formula	symmetry	system	theory	remark	surface energy σ [J m⁻²]	measured
tetragonal Sr4As2O	I4/mmm, tetragonal	(100) surface plane, 12.0 Å slab	PBEsol	-	0.81	-
hexagonal Au3Sc	P6_3/mmc, hexagonal	(0001) surface plane, 9.6 Å slab	LDA	doubtful: it includes the strain energy of another functional's geometry	1.45	-
tetragonal MnCoKAs2	I-4m2, tetragonal	(100) surface plane, 7.6 Å slab	PET-OMat-S (machine-learned potential)	-	0.79	-
monoclinic Al5Cu2Ag2Ni	Cm, monoclinic	(010) surface plane, 4.1 Å slab	r²SCAN	doubtful: it includes the strain energy of another functional's geometry	1.29	-
AlInCO	P3m1	(11-20) surface, 5.2 Å film	PBEsol	-	0.86	-
anti-CdCl2-type Cs2O	R-3m	(11-20) surface, 14.4 Å film	TPSS	doubtful: it includes the strain energy of another functional's geometry	0.15	-
trigonal VSiC2	P3m1, trigonal	(11-20) surface plane, 4.7 Å slab	r²SCAN	doubtful: it includes the strain energy of another functional's geometry	2.42	-
Rh	Fm-3m	(311) surface, 4.6 Å film	PET-MAD-S 1.6 (machine-learned potential)	-	2.68	-
tetragonal NiPdCo	I4mm, tetragonal	(110) surface plane, 9.2 Å slab	PBE	doubtful: it includes the strain energy of another functional's geometry	2.07	-
rhombohedral VLiO2	R-3m, rhombohedral	(11-20) surface plane, 5.5 Å slab	PBEsol	-	1.30	-
tetragonal ScYN2	P4/mmm, tetragonal	(110) surface plane, 11.8 Å slab	WC	doubtful: it includes the strain energy of another functional's geometry	1.07	-
monoclinic PdPt	C2/m, monoclinic	(100) surface plane, 9.1 Å slab	PBEsol	doubtful: it includes the strain energy of another functional's geometry	1.86	-
wurtzite InSb	-	(11-20) surface plane, 9.2 Å slab	rev-vdW-DF2	doubtful: it includes the strain energy of another functional's geometry	0.42	-
trigonal AlGaInAs3	P3m1, trigonal	(11-20) surface plane, 10.3 Å slab	LDA	doubtful: it includes the strain energy of another functional's geometry	0.73	-
orthorhombic FeMnB2	Pmc2_1, orthorhombic	(010) surface plane, 12.1 Å slab	PBEsol	-	3.50	-
cubic NiMoWTi	F-43m, cubic	(110) surface plane, 8.7 Å slab	SevenNet-0 (machine-learned potential)	-	2.14	-
hexagonal InY2	P6_3/mmc, hexagonal	(11-20) surface plane, 10.6 Å slab	MACE-MPA-0 (machine-learned potential)	-	0.99	-
cubic Fe	Fm-3m, cubic	(110) surface plane, 8.4 Å slab	PET-OMat-S (machine-learned potential)	-	2.64	Fe (Im-3m): mean surface energy = 2.17 J/m²
Ta2VC3	Immm	(010) surface, 8.7 Å film	PET-MAD-S 1.6 (machine-learned potential)	-	1.54	-
trigonal Ni2CoSi6	P-3m1, trigonal	(11-20) surface plane, 3.8 Å slab	PBE	-	1.37	-
orthorhombic Al2Cd	Immm, orthorhombic	(100) surface plane, 13.0 Å slab	RPBE	-	0.60	-
ThNi2P2	P4/nmm	(100) surface, 8.1 Å film	PBEsol	-	1.41	-
cubic AlMg	Fd-3m, cubic	(001) surface plane, 10.6 Å slab	LDA	doubtful: it includes the strain energy of another functional's geometry	0.94	-
baddeleyite-type TiO2	P2_1/c, monoclinic	(001) surface plane, 7.5 Å slab	PBE	doubtful: the cells may differ in a second way, such as a distortion that only some of them made, so their differences needn't come from the stated change	0.51	TiO2 (rutile, P42/mnm): mean surface energy = 2.2 J/m² (surface enthalpy)
hexagonal SnMgNa2	P6_3/mmc, hexagonal	(10-10) surface plane, 4.3 Å slab	PBEsol	-	0.52	-
trigonal SiAl2	P-3m1, trigonal	(10-10) surface plane, 7.4 Å slab	PBE+D3	doubtful: it includes the strain energy of another functional's geometry	1.09	-
monoclinic Sn2MgO3	P2_1/m, monoclinic	(010) surface plane, 8.0 Å slab	PBE	-	0.48	-
Ag3Al4	C2/m	(100) surface, 5.7 Å film	EAM (force field)	-	1.06	-
hexagonal LuCsS2	P6_3/mmc, hexagonal	(11-20) surface plane, 7.9 Å slab	PBEsol	-	0.54	-
monoclinic WZnO4	-	(001) surface plane, 10.0 Å slab	PET-MAD-S 1.6 (machine-learned potential)	-	1.02	-
orthorhombic NbTa2HfO8	Imm2, orthorhombic	(010) surface plane, 10.5 Å slab	PBEsol	doubtful: it includes the strain energy of another functional's geometry	0.90	-
cubic KBH4	F-43m, cubic	(001) surface plane, 10.0 Å slab	LDA	-	0.18	-